{"compound": "Cs2SnGeCl6", "space_group": "Pm", "method": "SevenNet-0 (machine-learned potential)", "heat of formation [eV per atom]": -1.50}
{"compound": "tetragonal HgMn2Si", "space_group": "P4/mmm", "method": "r2SCAN meta-GGA", "remark": "doubtful: it includes the strain energy of another functional's geometry", "heat of formation [eV per atom]": 0.04}